Relaxed structures from a DFT study of Al substituting for Hf at the (-111) twin boundary in monoclinic HfO2

They can include metastable forms and reference structures, such as a clean host or a free molecule. Learned potentials proposed many of the starting structures, and made any amorphous part.

A periodic cell (AlHf119O240, charge -1), relaxed in r2SCAN:
360
Lattice="10.2331 -6.5272 0 9.9524 6.5272 0 3.0351 1.2752 31.4417" pbc="T T T"
O 1.627 0.706 0.039
O 8.359 0.714 0.041
O 15.095 0.7 0.043
O 10.013 -2.72 0.264
O 6.515 3.816 0.264
O 13.23 3.8 0.262
Hf 9.929 -4.934 0.526
O 6.253 -0.57 0.472
O 12.993 -0.569 0.518
Hf 6.426 1.593 0.527
Hf 13.155 1.587 0.525
O 9.469 5.959 0.488
Hf 8.26 -1.379 0.74
Hf 11.476 5.146 0.738
Hf 14.992 -1.381 0.778
Hf 5.052 -2.07 1.144
O 6.968 -2.942 1.224
O 13.698 -2.94 1.245
Hf 11.777 -2.062 1.177
Hf 9.967 1.558 1.247
O 10.17 3.595 1.219
Hf 8.251 4.489 1.201
Hf 3.243 1.545 1.254
Hf 16.705 1.533 1.264
O 3.461 -0.615 1.577
O 10.192 -0.61 1.584
O 16.902 -0.613 1.636
O 11.497 -4.088 1.828
O 14.725 2.434 1.827
O 7.976 2.451 1.839
O 8.711 -4.884 2.143
O 5.211 1.639 2.148
O 11.929 1.663 2.131
O 7.985 -0.939 2.79
O 11.211 5.567 2.793
O 14.723 -0.961 2.859
O 5.213 -1.767 3.176
O 11.932 -1.767 3.205
O 8.422 4.759 3.221
O 3.011 1.323 3.41
O 9.732 1.344 3.398
O 16.469 1.332 3.434
Hf 3.196 -0.854 3.704
Hf 9.923 -0.849 3.707
O 9.769 -2.892 3.837
Hf 16.584 -0.848 3.833
O 13 3.641 3.837
O 6.255 3.636 3.871
Hf 11.719 -3.815 3.997
Hf 8.207 2.714 3.994
Hf 14.939 2.711 3.983
Hf 11.694 2.082 4.14
Hf 8.476 -4.456 4.151
Hf 4.962 2.069 4.157
O 10.412 -5.354 4.281
O 6.914 1.183 4.324
O 13.631 1.195 4.289
Hf 6.73 -0.852 4.414
Hf 9.951 5.679 4.417
Hf 13.449 -0.829 4.484
O 13.693 -3.062 4.706
O 6.971 -3.039 4.713
O 10.192 3.482 4.724
O 4.738 0.047 4.912
O 11.441 0.094 4.883
O 18.195 0.058 4.935
O 8.655 -0.735 5.292
O 11.882 5.8 5.291
O 15.333 -0.692 5.462
O 11.497 -3.453 5.976
O 14.754 3.149 5.964
O 8.012 3.184 5.971
O 8.717 -4.185 6.335
O 11.95 2.334 6.339
O 5.207 2.359 6.353
O 12.974 -1.213 6.462
O 6.488 -1.078 6.549
O 9.722 5.45 6.55
Hf 6.733 -3.309 6.864
Hf 13.477 -3.21 6.862
Hf 9.959 3.245 6.866
O 3.049 1.224 6.998
O 9.758 1.221 6.977
O 16.5 1.21 7.037
Hf 4.978 0.331 7.11
Hf 11.734 0.291 7.085
Hf 18.447 0.336 7.115
Hf 1.756 -0.325 7.297
Hf 8.46 -0.332 7.298
O 3.689 -1.25 7.412
O 10.385 -1.233 7.438
O 17.136 -1.183 7.441
Al 15.438 -0.26 7.375
Hf 10.229 -3.266 7.549
Hf 13.458 3.232 7.531
Hf 6.693 3.326 7.527
O 13.762 0.926 7.776
O 10.475 -5.459 7.868
O 6.955 1.081 7.853
O 14.957 -2.197 8.013
O 8.226 -2.359 8.079
O 11.466 4.176 8.07
O 12.163 -3.163 8.442
O 8.65 3.378 8.431
O 15.39 3.354 8.439
O 4.794 0.716 9.114
O 11.548 0.744 9.082
O 18.275 0.751 9.124
O 15.48 -0.025 9.434
O 1.99 -0.051 9.5
O 8.712 -0.045 9.49
O 9.993 -3.493 9.703
O 6.458 3.048 9.659
O 13.219 3.015 9.663
Hf 13.491 0.823 9.915
Hf 20.186 0.844 10.007
Hf 6.722 0.851 9.982
O 6.535 -1.182 10.091
O 13.264 -1.182 10.107
O 9.765 5.338 10.089
Hf 8.483 -2.072 10.247
Hf 15.205 -2.045 10.193
Hf 11.71 4.445 10.24
Hf 11.972 -2.718 10.419
Hf 8.458 3.819 10.408
Hf 15.194 3.81 10.413
O 13.922 -3.631 10.537
O 10.409 2.894 10.563
O 17.142 2.897 10.582
Hf 3.529 0.862 10.696
Hf 10.285 0.856 10.675
Hf 16.982 0.854 10.679
O 10.439 -1.331 10.981
O 17.162 -1.331 10.97
O 13.659 5.181 10.981
O 11.755 -4.756 11.233
O 8.236 1.78 11.208
O 14.974 1.758 11.205
O 5.463 0.947 11.608
O 12.205 0.943 11.584
O 18.928 0.929 11.621
O 14.971 -1.627 12.237
O 8.242 -1.628 12.256
O 11.464 4.896 12.252
O 12.187 -2.438 12.574
O 8.679 4.095 12.564
O 15.412 4.089 12.569
O 3.261 0.615 12.822
O 9.992 0.62 12.804
O 16.717 0.615 12.813
Hf 10.204 -1.542 13.144
Hf 16.927 -1.545 13.135
Hf 13.428 4.982 13.146
O 9.986 -3.585 13.175
Hf 8.403 2.069 13.238
Hf 15.134 2.063 13.234
O 6.485 2.942 13.176
O 13.216 2.942 13.165
Hf 11.906 -4.454 13.268
Hf 11.924 1.381 13.635
Hf 5.193 1.382 13.661
Hf 18.645 1.379 13.661
Hf 7.026 -1.587 13.874
Hf 13.759 -1.582 13.857
O 7.202 0.576 13.925
O 13.928 0.577 13.921
O 20.657 0.575 13.94
Hf 10.248 4.942 13.87
O 13.686 -3.795 14.133
O 10.171 2.73 14.129
O 16.897 2.726 14.137
O 5.093 -0.707 14.36
O 11.819 -0.703 14.354
O 18.545 -0.708 14.359
O 8.935 -1.327 14.719
O 15.662 -1.33 14.713
O 12.158 5.194 14.718
O 5.341 2.225 15.527
O 12.068 2.221 15.515
O 18.793 2.228 15.526
O 11.599 -3.298 15.752
O 8.096 3.243 15.773
O 14.821 3.25 15.776
O 6.973 -1.943 16.067
O 13.698 -1.944 16.064
O 10.195 4.585 16.065
O 3.543 0.355 16.196
O 10.274 0.352 16.201
O 16.999 0.354 16.198
Hf 13.627 -4.098 16.346
Hf 10.121 2.426 16.34
Hf 16.845 2.428 16.348
Hf 5.013 -1.14 16.514
Hf 11.744 -1.138 16.507
Hf 18.469 -1.14 16.511
Hf 8.443 -0.548 16.722
Hf 15.168 -0.549 16.719
Hf 11.664 5.981 16.72
O 6.454 0.314 16.921
O 13.18 0.314 16.919
O 19.908 0.315 16.923
Hf 10.159 -4.145 17.007
Hf 6.658 2.382 17.011
Hf 13.379 2.383 17.004
O 9.883 -1.96 17.311
O 16.606 -1.958 17.314
O 13.101 4.572 17.315
O 12.076 -5.033 17.552
O 8.572 1.491 17.552
O 15.296 1.491 17.55
O 4.62 2.525 17.949
O 11.348 2.524 17.943
O 18.076 2.525 17.948
O 12.082 -1.701 18.491
O 8.575 4.83 18.495
O 15.305 4.83 18.495
O 8.15 -0.854 18.871
O 14.876 -0.853 18.871
O 11.371 5.676 18.872
O 10.346 -3.936 19.172
O 6.843 2.591 19.174
O 13.569 2.591 19.171
Hf 10.123 -1.749 19.441
Hf 16.85 -1.747 19.443
Hf 13.345 4.78 19.443
O 3.599 0.3 19.51
O 10.329 0.299 19.509
O 17.055 0.3 19.509
Hf 11.862 -5.35 19.688
Hf 8.359 1.177 19.688
Hf 15.085 1.177 19.687
Hf 4.867 1.861 19.882
Hf 11.595 1.862 19.88
Hf 18.323 1.861 19.881
O 13.141 -3.801 20.086
Hf 6.626 -1.764 20.1
Hf 13.354 -1.764 20.099
O 9.637 2.726 20.083
O 16.364 2.726 20.085
Hf 9.849 4.764 20.099
O 6.389 0.42 20.421
O 13.116 0.42 20.42
O 19.844 0.421 20.422
O 8.607 -2.647 20.654
O 15.335 -2.647 20.654
O 11.83 3.88 20.653
O 11.417 -1.825 21.011
O 7.912 4.703 21.013
O 14.641 4.702 21.012
O 8.573 0.701 21.679
O 15.301 0.701 21.679
O 11.796 7.229 21.68
O 4.642 1.558 22.055
O 11.37 1.558 22.054
O 18.099 1.557 22.056
O 6.863 -1.547 22.267
O 13.591 -1.547 22.266
O 10.086 4.98 22.266
Hf 6.628 0.641 22.571
Hf 13.356 0.641 22.571
Hf 20.083 0.641 22.571
O 10.325 -3.845 22.659
O 6.82 2.683 22.659
O 13.549 2.683 22.658
Hf 8.37 -2.953 22.837
Hf 15.098 -2.952 22.837
Hf 11.594 3.575 22.835
Hf 11.623 -2.299 23.001
Hf 8.117 4.229 23.002
Hf 14.847 4.228 23.001
O 9.668 -1.407 23.179
O 16.396 -1.407 23.179
O 12.892 5.12 23.178
Hf 3.132 0.634 23.268
Hf 9.861 0.634 23.267
Hf 16.589 0.634 23.268
O 13.129 -3.704 23.572
O 9.624 2.823 23.57
O 16.354 2.822 23.572
O 5.117 -0.282 23.782
O 11.846 -0.282 23.782
O 18.574 -0.282 23.784
O 7.916 0.573 24.158
O 14.645 0.573 24.159
O 21.372 0.573 24.159
O 15.304 -3.425 24.826
O 11.799 3.101 24.823
O 18.529 3.102 24.826
O 11.385 -2.603 25.184
O 7.88 3.924 25.185
O 14.61 3.923 25.183
O 3.371 0.856 25.417
O 10.1 0.855 25.416
O 16.83 0.854 25.417
Hf 13.366 -3.488 25.738
Hf 9.861 3.038 25.736
Hf 16.592 3.039 25.738
O 6.851 -1.45 25.755
O 13.58 -1.451 25.756
O 10.074 5.076 25.76
Hf 11.621 -0.586 25.958
Hf 18.349 -0.586 25.961
Hf 14.845 5.942 25.956
Hf 8.129 0.099 26.151
Hf 14.861 0.097 26.152
Hf 11.352 6.627 26.151
O 6.16 0.977 26.327
O 12.891 0.976 26.326
O 19.617 0.977 26.328
Hf 9.87 -3.502 26.397
Hf 6.365 3.025 26.398
Hf 13.095 3.021 26.391
O 9.645 -1.314 26.667
O 16.376 -1.315 26.672
O 12.868 5.212 26.663
O 11.843 -4.396 26.966
O 8.339 2.129 26.967
O 15.071 2.127 26.962
O 14.639 -3.555 27.345
O 11.136 2.966 27.338
O 17.863 2.972 27.346
O 11.868 -1.244 27.893
O 18.594 -1.243 27.902
O 15.091 5.282 27.891
O 7.914 -0.216 28.286
O 14.648 -0.214 28.29
O 11.141 6.317 28.287
O 10.113 -3.288 28.526
O 6.609 3.235 28.525
O 13.341 3.234 28.515
Hf 9.832 -1.104 28.831
Hf 16.567 -1.103 28.842
Hf 13.055 5.42 28.824
O 3.304 0.964 28.924
O 10.029 0.964 28.921
O 16.76 0.965 28.927
Hf 8.044 1.825 29.12
Hf 14.772 1.826 29.115
Hf 21.502 1.827 29.118
Hf 4.744 2.418 29.327
Hf 11.472 2.421 29.321
Hf 18.204 2.417 29.331
Hf 13.099 -1.147 29.495
Hf 9.594 5.381 29.501
Hf 16.319 5.377 29.494
O 6.213 0.924 29.642
O 12.939 0.926 29.635
O 19.671 0.928 29.631
O 13.018 -3.303 29.775
O 9.508 3.222 29.776
O 16.245 3.222 29.774
O 11.613 4.539 30.034
O 8.393 -1.96 30.076
O 15.124 -1.971 30.069
O 11.149 -0.948 30.316
O 17.876 -0.935 30.336
O 14.367 5.574 30.315
O 7.55 2.61 31.124
O 14.283 2.596 31.117
O 21.006 2.598 31.125

A periodic cell (AlHf119O240, charge -1), relaxed in r2SCAN:
360
Lattice="10.2331 -6.5272 0 9.9524 6.5272 0 3.0351 1.2752 31.4417" pbc="T T T"
O 1.646 0.705 0.037
O 8.375 0.697 0.044
O 15.099 0.701 0.036
O 10.023 -2.734 0.264
O 6.51 3.794 0.263
O 13.242 3.795 0.261
Hf 9.95 -4.944 0.532
O 6.267 -0.581 0.474
O 12.991 -0.581 0.482
Hf 6.428 1.58 0.542
Hf 13.164 1.579 0.525
O 9.49 5.948 0.465
Hf 8.276 -1.387 0.741
Hf 14.996 -1.387 0.744
Hf 11.498 5.145 0.739
Hf 5.062 -2.076 1.146
Hf 8.286 4.454 1.142
O 6.979 -2.95 1.218
O 13.705 -2.946 1.219
Hf 11.789 -2.082 1.167
Hf 16.716 1.538 1.249
O 10.209 3.584 1.225
Hf 3.265 1.545 1.266
Hf 9.989 1.541 1.255
O 3.477 -0.619 1.583
O 10.214 -0.624 1.593
O 16.922 -0.62 1.579
O 11.51 -4.099 1.842
O 8.016 2.439 1.819
O 14.73 2.428 1.827
O 8.728 -4.905 2.147
O 5.217 1.636 2.15
O 11.954 1.631 2.144
O 8.008 -0.969 2.79
O 14.717 -0.973 2.805
O 11.223 5.6 2.787
O 5.222 -1.78 3.173
O 11.967 -1.797 3.203
O 8.446 4.765 3.169
O 9.762 1.329 3.417
O 16.48 1.329 3.408
O 3.031 1.352 3.428
Hf 3.215 -0.853 3.705
Hf 9.934 -0.866 3.718
Hf 16.656 -0.862 3.704
O 9.786 -2.901 3.841
O 6.278 3.634 3.818
O 13.001 3.631 3.826
Hf 11.747 -3.819 4.04
Hf 8.219 2.711 3.979
Hf 14.943 2.699 3.982
Hf 8.484 -4.453 4.152
O 6.952 1.167 4.248
Hf 4.965 2.094 4.212
Hf 11.712 2.067 4.153
O 10.428 -5.339 4.337
O 13.651 1.168 4.327
Hf 13.467 -0.893 4.45
Hf 6.732 -0.84 4.406
Hf 9.961 5.682 4.407
O 6.965 -3.048 4.715
O 10.214 3.499 4.703
O 13.703 -3.057 4.873
O 4.747 0.036 4.893
O 11.476 0.039 4.919
O 18.196 0.045 4.906
O 8.663 -0.741 5.296
O 15.388 -0.729 5.294
O 11.895 5.822 5.286
O 11.514 -3.336 5.998
O 8.041 3.198 5.952
O 14.734 3.184 5.962
O 5.439 2.241 6.237
O 8.702 -4.185 6.336
O 11.94 2.358 6.338
O 6.494 -1.049 6.544
O 9.724 5.481 6.542
O 13.179 -1.124 6.585
Hf 6.72 -3.277 6.855
Al 13.208 -3.183 6.889
Hf 9.964 3.289 6.858
O 9.76 1.241 6.973
O 16.47 1.218 6.988
O 3.08 1.395 6.977
Hf 11.707 0.329 7.106
Hf 18.415 0.326 7.101
Hf 4.989 0.409 7.104
Hf 15.154 -0.397 7.293
Hf 8.462 -0.319 7.299
Hf 1.797 -0.214 7.27
O 3.676 -1.167 7.393
O 10.39 -1.205 7.441
O 17.117 -1.231 7.43
Hf 6.693 3.253 7.513
Hf 13.435 3.309 7.535
Hf 10.211 -3.247 7.55
O 13.678 1.076 7.841
O 10.455 -5.428 7.861
O 6.98 1.075 7.906
O 14.906 -2.438 7.971
O 8.22 -2.343 8.074
O 11.473 4.23 8.058
O 12.158 -3.115 8.407
O 8.661 3.379 8.431
O 15.37 3.395 8.431
O 4.799 0.726 9.127
O 11.511 0.745 9.111
O 18.242 0.735 9.107
O 8.706 -0.051 9.51
O 15.423 -0.067 9.475
O 1.977 -0.026 9.486
O 9.981 -3.485 9.693
O 6.473 3.04 9.684
O 13.2 3.047 9.679
Hf 6.717 0.846 10.011
Hf 13.437 0.849 9.981
Hf 20.168 0.851 9.992
O 6.528 -1.184 10.114
O 13.251 -1.178 10.08
O 9.749 5.351 10.095
Hf 15.188 -2.093 10.206
Hf 11.69 4.465 10.233
Hf 8.472 -2.072 10.256
Hf 11.962 -2.716 10.38
Hf 8.45 3.816 10.406
Hf 15.18 3.817 10.419
O 13.894 -3.633 10.568
O 10.402 2.901 10.565
O 17.124 2.89 10.567
Hf 16.967 0.846 10.685
Hf 3.517 0.859 10.692
Hf 10.246 0.858 10.697
O 10.429 -1.332 10.987
O 17.151 -1.332 10.973
O 13.645 5.197 10.983
O 11.731 -4.756 11.222
O 8.234 1.778 11.23
O 14.957 1.766 11.211
O 5.449 0.949 11.625
O 12.184 0.944 11.609
O 18.902 0.944 11.608
O 14.959 -1.645 12.235
O 8.232 -1.633 12.262
O 11.453 4.902 12.253
O 12.176 -2.434 12.572
O 8.669 4.096 12.571
O 15.399 4.091 12.573
O 3.245 0.618 12.822
O 9.979 0.62 12.824
O 16.701 0.617 12.814
Hf 10.201 -1.544 13.146
Hf 16.917 -1.546 13.135
Hf 13.414 4.986 13.148
Hf 11.896 -4.451 13.249
O 9.975 -3.584 13.178
Hf 15.121 2.07 13.248
O 6.474 2.942 13.184
O 13.202 2.944 13.174
Hf 8.392 2.077 13.263
Hf 5.178 1.382 13.668
Hf 11.91 1.384 13.662
Hf 18.635 1.383 13.661
Hf 7.018 -1.583 13.879
Hf 13.746 -1.587 13.86
O 7.19 0.576 13.935
O 13.918 0.576 13.924
O 20.642 0.579 13.927
Hf 10.237 4.947 13.87
O 13.67 -3.796 14.138
O 10.168 2.736 14.138
O 16.89 2.729 14.139
O 5.08 -0.706 14.364
O 11.812 -0.704 14.362
O 18.534 -0.705 14.361
O 8.927 -1.328 14.724
O 15.651 -1.327 14.712
O 12.146 5.201 14.722
O 5.33 2.229 15.532
O 12.061 2.227 15.528
O 18.786 2.227 15.528
O 11.59 -3.285 15.769
O 8.088 3.234 15.764
O 14.815 3.243 15.772
O 6.964 -1.942 16.071
O 13.692 -1.942 16.066
O 10.185 4.586 16.07
O 3.537 0.356 16.203
O 10.267 0.357 16.202
O 16.992 0.355 16.2
Hf 13.616 -4.096 16.351
Hf 10.114 2.43 16.35
Hf 16.839 2.429 16.351
Hf 5.006 -1.138 16.518
Hf 11.737 -1.139 16.514
Hf 18.463 -1.138 16.512
Hf 8.437 -0.546 16.724
Hf 15.162 -0.548 16.721
Hf 11.658 5.981 16.725
O 6.446 0.316 16.927
O 13.175 0.316 16.924
O 19.901 0.316 16.925
Hf 10.151 -4.143 17.012
Hf 6.649 2.383 17.013
Hf 13.377 2.384 17.014
O 9.875 -1.956 17.317
O 16.603 -1.958 17.313
O 13.097 4.571 17.318
O 12.067 -5.034 17.555
O 8.566 1.493 17.556
O 15.292 1.492 17.555
O 4.613 2.528 17.953
O 11.343 2.527 17.951
O 18.07 2.527 17.951
O 12.078 -1.7 18.495
O 8.572 4.826 18.495
O 15.3 4.827 18.497
O 8.145 -0.852 18.875
O 14.873 -0.853 18.872
O 11.367 5.675 18.875
O 10.342 -3.935 19.175
O 6.838 2.591 19.175
O 13.567 2.592 19.176
Hf 10.119 -1.747 19.446
Hf 16.847 -1.748 19.445
Hf 13.342 4.78 19.447
O 3.595 0.3 19.51
O 10.325 0.3 19.511
O 17.053 0.3 19.51
Hf 11.859 -5.35 19.692
Hf 8.355 1.177 19.692
Hf 15.083 1.177 19.691
Hf 4.864 1.861 19.885
Hf 11.593 1.861 19.886
Hf 18.321 1.861 19.885
O 13.137 -3.801 20.091
Hf 6.623 -1.764 20.103
Hf 13.352 -1.764 20.102
O 9.633 2.726 20.09
O 16.361 2.726 20.09
Hf 9.846 4.763 20.102
O 6.386 0.42 20.424
O 13.115 0.42 20.423
O 19.843 0.42 20.424
O 8.604 -2.647 20.657
O 15.333 -2.647 20.656
O 11.828 3.88 20.657
O 11.415 -1.823 21.015
O 7.909 4.705 21.015
O 14.638 4.705 21.016
O 8.573 0.697 21.681
O 15.301 0.697 21.681
O 11.796 7.224 21.681
O 4.642 1.556 22.057
O 11.371 1.556 22.057
O 18.099 1.556 22.057
O 6.862 -1.549 22.269
O 13.591 -1.549 22.268
O 10.085 4.978 22.268
Hf 6.628 0.64 22.574
Hf 13.356 0.639 22.573
Hf 20.085 0.64 22.574
O 10.326 -3.846 22.657
O 6.821 2.681 22.657
O 13.549 2.681 22.657
Hf 8.37 -2.954 22.839
Hf 15.099 -2.954 22.839
Hf 11.594 3.573 22.839
Hf 11.624 -2.301 23.004
Hf 8.119 4.226 23.004
Hf 14.847 4.226 23.004
O 9.668 -1.409 23.184
O 16.396 -1.409 23.184
O 12.891 5.118 23.184
Hf 3.133 0.632 23.27
Hf 9.862 0.632 23.27
Hf 16.59 0.632 23.269
O 13.132 -3.707 23.573
O 9.627 2.821 23.573
O 16.355 2.821 23.573
O 5.118 -0.284 23.784
O 11.847 -0.284 23.784
O 18.575 -0.284 23.784
O 7.917 0.575 24.161
O 14.645 0.575 24.16
O 21.374 0.574 24.161
O 15.308 -3.433 24.826
O 11.803 3.095 24.827
O 18.532 3.095 24.826
O 11.389 -2.608 25.184
O 7.885 3.919 25.184
O 14.613 3.92 25.184
O 3.374 0.852 25.418
O 10.103 0.852 25.418
O 16.831 0.852 25.418
Hf 13.371 -3.492 25.74
Hf 9.866 3.036 25.741
Hf 16.595 3.036 25.74
O 6.856 -1.454 25.752
O 13.585 -1.454 25.75
O 10.08 5.073 25.753
Hf 11.626 -0.589 25.958
Hf 18.354 -0.589 25.959
Hf 14.849 5.938 25.958
Hf 8.135 0.095 26.153
Hf 14.863 0.095 26.151
Hf 11.358 6.622 26.153
O 6.165 0.972 26.331
O 12.893 0.973 26.33
O 19.621 0.973 26.331
Hf 9.876 -3.508 26.397
Hf 6.371 3.019 26.397
Hf 13.098 3.02 26.398
O 9.652 -1.32 26.667
O 16.379 -1.32 26.665
O 12.874 5.208 26.667
O 11.849 -4.402 26.967
O 8.345 2.124 26.967
O 15.072 2.126 26.967
O 14.646 -3.555 27.344
O 11.14 2.971 27.347
O 17.869 2.972 27.345
O 11.877 -1.255 27.891
O 18.603 -1.253 27.892
O 15.099 5.272 27.891
O 7.926 -0.22 28.287
O 14.653 -0.219 28.285
O 11.148 6.306 28.287
O 10.12 -3.298 28.525
O 6.617 3.229 28.524
O 13.341 3.23 28.526
Hf 9.843 -1.112 28.831
Hf 16.569 -1.111 28.83
Hf 13.064 5.417 28.831
O 3.315 0.957 28.915
O 10.044 0.956 28.92
O 16.769 0.957 28.917
Hf 8.055 1.821 29.122
Hf 14.78 1.819 29.117
Hf 21.512 1.819 29.12
Hf 4.755 2.411 29.328
Hf 11.48 2.411 29.332
Hf 18.21 2.41 29.326
Hf 13.107 -1.158 29.493
Hf 9.599 5.369 29.496
Hf 16.329 5.371 29.492
O 6.224 0.917 29.639
O 12.95 0.917 29.638
O 19.679 0.918 29.639
O 13.031 -3.313 29.774
O 9.526 3.216 29.772
O 16.253 3.215 29.771
O 8.402 -1.97 30.072
O 15.13 -1.973 30.064
O 11.627 4.562 30.079
O 11.161 -0.958 30.315
O 17.884 -0.952 30.315
O 14.382 5.575 30.313
O 7.563 2.599 31.122
O 14.291 2.597 31.12
O 21.024 2.598 31.121
